Simulation summary

amorphous multicomponent oxide with In, Ga and Zn cations in a mole ratio of 2:1:1, In atom (bonded to 5 O; 2.60 Å from the defect) at interstitial H (charge -1; as H on metal; nearest metals Zn at 1.5 Å, Ga at 2.1 Å, In at 2.6 Å, In at 3.2 Å and Ga at 3.5 Å) / r²SCAN (remark: not checked against measurements; a learned potential made the glass; usually not the lowest form at this charge; without the cell's charged background, about 0.2 eV higher per unit of positive charge; with the core hole its sign may differ) / initial-state chemical shift of the In 1s binding energy from its mean in the defect-free film: 0.37 eV / initial-state chemical shift of the In 1s XPS binding energy from the same atom's defect-free value: -0.03 eV
hydrolysis of the Ga–N bond in the GaN cluster model Ga(OH)2(H2O)-NH2 by H2O in aqueous solution, extra explicit H2O: 3, medium: pure water, reaction: hydrolysis / LC-ωPBE-D3(BJ)/SMD//B3LYP-D4 (remark: this method missed its lab check; includes the metal's uptake of water; the metal may hold too few waters) / ΔGRC relative to isolated reactants (T = 25 °C): 12.1 kJ/mol / free energy barrier to Ga–N bond breaking measured from the isolated reactants at 25 °C: 54.0 kJ/mol / ΔGPC relative to isolated reactants (T = 25 °C): 13.3 kJ/mol
gaseous GeMe3(OSiMe3), name: trimethyl(trimethylsiloxy)germane / binary-encounter-Bethe (BEB) theory on Hartree-Fock orbitals with an ωB97M-V threshold (remark: not checked against measurements) / electron collisional ionisation rate coefficient in a Maxwellian plasma with kT_e = 2 eV: 3.9e-16 m³/s / electron collisional ionisation rate coefficient in a Maxwellian plasma with kT_e = 3 eV: 3.7e-15 m³/s / electron collisional ionisation rate coefficient in a Maxwellian plasma with kT_e = 5 eV: 2.8e-14 m³/s / electron collisional ionisation rate coefficient in a Maxwellian plasma with kT_e = 10 eV: 1.6e-13 m³/s
antipolar orthorhombic Pbca HfO2 with a titanium cation fraction of 6.25%, in-plane lattice fixed to the polar phase's (111) plane at 0% biaxial strain, most stable orientation of this phase, one Hf30Ti2O64 special quasirandom structure / r2SCAN+rVV10 / effective CN of Ti: 6.4 / average bond length of Ti: 2.045 angstrom / effective CN of Hf: 6.9 / average bond length of Hf: 2.134 angstrom / effective CN of O: 3.4 / average bond length of O: 2.125 angstrom
product complex of the vapor-phase ligand redistribution TiF4 + AlH(CH3)2 → TiHF3 + Al(CH3)2F, calculated as a singlet / ωB97X-D3(BJ) / titanium–fluorine distance for the bond that the reaction cleaves: 2.01 angstrom / Ti–F Mayer BO (bond cleaved in the reaction): 0.41 / aluminum–hydrogen distance for the bond that the reaction cleaves: 3.79 angstrom / Al–H Mayer BO (bond cleaved in the reaction): 0.00 / Ti–H distance (bond formed in the reaction): 1.65 angstrom / MBO(Ti–H) for the bond formed during the reaction: 0.98
β-Si3N4 (P63/m), interstitial O next to interstitial O, in its lowest form at each charge / r²SCAN (remark: not checked against measurements) / trap level Et − Ev (2−/−): 1.97 eV / d(ET − EV)/dp, -1/-2 level: 1 meV/GPa / pressure coefficient of the depth of the (-1/-2) charge transition level below the conduction band edge: 14 meV/GPa
bare Cu(111) slab, reaction CoCp2 → C10H9Co* + H* (by C-H scission; CoCp2 = bis(cyclopentadienyl)cobalt) at a full inhibitor layer of acetylacetone (enol) (bound by Hacac → C5H7O2* + ½ H2; 2.7 per nm²), less one molecule per cell,, A = 1.48 nm², P = 10 Pa / transition-state theory on rev-vdW-DF2//r2SCAN+rVV10 (remark: not checked against measurements; the inhibitors move aside, over an unknown barrier; with estimated vibrations) / Arrhenius Ea of the reaction from the adsorbed state at 250 °C: 1.11 eV / lg(k/s⁻¹) for the reaction starting from the adsorbed state, 250 °C: 0.5 / log10(k_−1/s⁻¹) for the reverse step at 250 °C: 5.6 / log10 of the fraction of impinging molecules that react at 250 °C: -7.0
a-SiO2 with 4.1 OH/nm², etch step (*O)2SiF2 + HF(g) + NH3(g) → (*O)SiF3 + *OH + NH3(g) (HF breaking the Si-O back bond, with NH3 as the proton's relay; once the site has reacted with 1 HF), initial bond lengths at one Si site: Si–F 1.57 and 1.58 Å, Si–O 1.59 and 1.61 Å, cell area 1.45 nm² / r2SCAN+rVV10 (remark: not checked against measurements; one patch of a glass that a learned potential made; one site of one small amorphous model; the surface is metastable, as it has a lower form) / pre-reaction coadsorption energy of both molecules, negative when bound: -1.84 eV / ΔE_rxn (separated reactants → separated products): -0.66 eV / reaction energy with products still adsorbed, relative to the separated reactants: -1.27 eV / product desorption energy: 0.61 eV
cubic Ga2Ni6Y3 (Im-3m), crystal structure from r2SCAN / r2SCAN+SOC + Boltzmann transport with a constant relaxation time (remark: the same calculation in r2SCAN missed its lab check on Hall coefficients for a constant mean free path) / ordinary RH at 295 K (low-field limit, negative if electron-like): -8.54 ×10⁻¹⁰ m³/C
Sn at an Ta site in a-Ta50N32O18, site average / r²SCAN (remark: not checked against measurements; a learned potential made the glass) / substitution energy relative to bulk Sn and bulk Ta: 2.71 eV
amorphous InGaZnO4 with a low mass density of 5.53 g cm⁻³, Ga atom (bonded to 4 O; 2.87 Å from the defect) at interstitial H (charge -1; as a hydroxyl; nearest metals Zn at 2.5 Å, Zn at 2.5 Å, In at 2.6 Å, Ga at 2.7 Å and Ga at 2.9 Å) / HSE06 on r2SCAN geometries (remark: such values missed their lab check; a learned potential made the glass; metals trap two of the electrons, and in HSE06 such forms are almost never as stable as charge +1) / NQCC C_Q for Ga-71: -14.8 MHz
H-passivated GaN(0001), except at the reaction site, reaction Ga(CH3)3(g) + NH2* → NH(Ga(CH3)2)* + CH4(g) (exchange with a surface group; the two bonds swap partners) at a surface Ga atom, 75% H coverage of the top-layer atoms, H bonded to a neighbouring Ga, lateral cell area 1.05 nm² / HSE06-D3(BJ)//r2SCAN+rVV10 (remark: not checked against measurements; other bonds change too; the surface rearranged as it relaxed) / ΔE_rxn from the separated reactants to the separated products: -1.05 eV / energy change from separated reactants to products still adsorbed on the surface: -1.20 eV / desorption energy of the gaseous product: 0.15 eV